According to r²SCAN, AgInGeS4 (space group I-4, no. 82) has a position of the strongest infrared absorption band of 368 cm-1, an integrated IR intensity (strongest peak) of 570 km/mol, a total infrared intensity of 1913 km/mol and a maximum polar LO phonon wavenumber of 403 cm-1. According to r²SCAN, FeB2 (space group Pnma, no. 62) has a position of the strongest infrared absorption band of 554 cm-1, an integrated IR intensity (strongest peak) of 1857 km/mol, a total infrared intensity of 6628 km/mol and a maximum polar LO phonon wavenumber of 947 cm-1. At the r²SCAN level, CaLu2O4 (space group Cmcm, no. 63) shows a position of the strongest infrared absorption band of 275 cm-1, an integrated IR intensity (strongest peak) of 1972 km/mol, a total infrared intensity of 5497 km/mol and a maximum polar LO phonon wavenumber of 628 cm-1. According to r²SCAN+rVV10 and r²SCAN, HfS2 (space group R-3m, no. 166) has a position of the strongest infrared absorption band of 156 cm-1, an integrated IR intensity (strongest peak) of 1757 km/mol, a total infrared intensity of 1834 km/mol and a maximum polar LO phonon wavenumber of 328 cm-1. At the r²SCAN+U and HSE06 level, inverse weberite ZnFeF5·2H2O shows a position of the strongest infrared absorption band of 3629 cm-1, an integrated IR intensity (strongest peak) of 1912 km/mol, a total infrared intensity of 6870 km/mol and a maximum polar LO phonon wavenumber of 3673 cm-1. According to r²SCAN+rVV10 and r²SCAN, K2NaAlAs2 (space group Ibam, no. 72) has a position of the strongest infrared absorption band of 264 cm-1, an integrated IR intensity (strongest peak) of 612 km/mol, a total infrared intensity of 1279 km/mol and a maximum polar LO phonon wavenumber of 335 cm-1. At the r²SCAN+U and HSE06 level, spinel CuFeCr4S8 shows a position of the strongest infrared absorption band of 341 cm-1, an integrated IR intensity (strongest peak) of 1908 km/mol, a total infrared intensity of 4362 km/mol and a maximum polar LO phonon wavenumber of 381 cm-1. According to r²SCAN+U and HSE06, K2V3O8 (space group P4bm) has a position of the strongest infrared absorption band of 819 cm-1, an integrated IR intensity (strongest peak) of 3468 km/mol, a total infrared intensity of 10046 km/mol and a maximum polar LO phonon wavenumber of 1050 cm-1. At the r²SCAN level, Ag2Mg3F8 (space group C2/m, no. 12) shows a position of the strongest infrared absorption band of 418 cm-1, an integrated IR intensity (strongest peak) of 692 km/mol, a total infrared intensity of 3030 km/mol and a maximum polar LO phonon wavenumber of 575 cm-1. At the r²SCAN level, MgGaAlO4 (space group P4122, no. 91) shows a position of the strongest infrared absorption band of 464 cm-1, an integrated IR intensity (strongest peak) of 1160 km/mol, a total infrared intensity of 4796 km/mol and a maximum polar LO phonon wavenumber of 808 cm-1. At the r²SCAN+rVV10 and r²SCAN level, HfI4 (space group C2/c) shows a position of the strongest infrared absorption band of 146 cm-1, an integrated IR intensity (strongest peak) of 125 km/mol, a total infrared intensity of 445 km/mol and a maximum polar LO phonon wavenumber of 201 cm-1. According to r²SCAN, Ba3Bi2O6 (space group P-1, no. 2) has a position of the strongest infrared absorption band of 529 cm-1, an integrated IR intensity (strongest peak) of 751 km/mol, a total infrared intensity of 6905 km/mol and a maximum polar LO phonon wavenumber of 639 cm-1. According to r²SCAN+U and HSE06, MgInCrO4 (space group P4122, no. 91) has a position of the strongest infrared absorption band of 436 cm-1, an integrated IR intensity (strongest peak) of 817 km/mol, a total infrared intensity of 4641 km/mol and a maximum polar LO phonon wavenumber of 727 cm-1. According to r²SCAN+U and HSE06, BaVOF4 (space group Fdd2, no. 43) has a position of the strongest infrared absorption band of 524 cm-1, an integrated IR intensity (strongest peak) of 367 km/mol, a total infrared intensity of 2286 km/mol and a maximum polar LO phonon wavenumber of 1035 cm-1. According to r²SCAN, KH4F5 (space group I41/a, no. 88) has a position of the strongest infrared absorption band of 3036 cm-1, an integrated IR intensity (strongest peak) of 6247 km/mol, a total infrared intensity of 10424 km/mol and a maximum polar LO phonon wavenumber of 3160 cm-1. According to r²SCAN, Mg6PdO8 (space group Fm-3m) has a position of the strongest infrared absorption band of 426 cm-1, an integrated IR intensity (strongest peak) of 5023 km/mol, a total infrared intensity of 7817 km/mol and a maximum polar LO phonon wavenumber of 690 cm-1. According to r²SCAN+U and HSE06, elpasolite K2NaCrF6 has a position of the strongest infrared absorption band of 543 cm-1, an integrated IR intensity (strongest peak) of 1266 km/mol, a total infrared intensity of 1964 km/mol and a maximum polar LO phonon wavenumber of 615 cm-1. At the r²SCAN+U+rVV10 and HSE06 level, MoO(PO4) (space group P4/n) shows a position of the strongest infrared absorption band of 1003 cm-1, an integrated IR intensity (strongest peak) of 4804 km/mol, a total infrared intensity of 8694 km/mol and a maximum polar LO phonon wavenumber of 1212 cm-1. According to r²SCAN+U and HSE06, ZnMn(SeO4)2 (space group I-4m2, no. 119) has a position of the strongest infrared absorption band of 816 cm-1, an integrated IR intensity (strongest peak) of 2469 km/mol, a total infrared intensity of 5834 km/mol and a maximum polar LO phonon wavenumber of 942 cm-1. According to r²SCAN+U and HSE06, GaAl2VO6 (space group R3, no. 146) has a position of the strongest infrared absorption band of 523 cm-1, an integrated IR intensity (strongest peak) of 2217 km/mol, a total infrared intensity of 8720 km/mol and a maximum polar LO phonon wavenumber of 815 cm-1. According to r²SCAN and HSE06, Ca2Cu(PO4)2 (space group P-1, no. 2) has a position of the strongest infrared absorption band of 986 cm-1, an integrated IR intensity (strongest peak) of 1845 km/mol, a total infrared intensity of 7773 km/mol and a maximum polar LO phonon wavenumber of 1125 cm-1. At the r²SCAN level, Li5AlS4 (space group P21/m, no. 11) shows a position of the strongest infrared absorption band of 398 cm-1, an integrated IR intensity (strongest peak) of 737 km/mol, a total infrared intensity of 4481 km/mol and a maximum polar LO phonon wavenumber of 518 cm-1. According to r²SCAN, K4GeO4 (space group P-1, no. 2) has a position of the strongest infrared absorption band of 654 cm-1, an integrated IR intensity (strongest peak) of 542 km/mol, a total infrared intensity of 3161 km/mol and a maximum polar LO phonon wavenumber of 733 cm-1. At the r²SCAN+U+rVV10 and HSE06 level, Ni(N2H5)2(SO4)2 (space group P-1, no. 2) shows a position of the strongest infrared absorption band of 3040 cm-1, an integrated IR intensity (strongest peak) of 3116 km/mol, a total infrared intensity of 17060 km/mol and a maximum polar LO phonon wavenumber of 3466 cm-1.